Simulation summary

| Crystal | System | Theory | Remark | Transition level above valence band of 4H-SiC (+2/0) [eV] |
|---|---|---|---|---|
| regular C-C bond near the interface of SiO2 with the (0001) and (000-1) faces of 4H-SiC (model 4) | 1.1 Å into the 4H-SiC from interface 1, the Si face, (0001), of 4H-SiC against SiO2, at a site bonded to 1 C + 3 Si | HISS | one site in one model; the defect moves or rebonds away from this site; the same calculation in HSE06 missed its lab check | 0.29 |